According to GW (G0W0@r2SCAN), orthorhombic AuIn3Li2Pd2Ti3 in Imm2, no. 44 (start: r²SCAN) has a calculated band gap of 0.61 eV.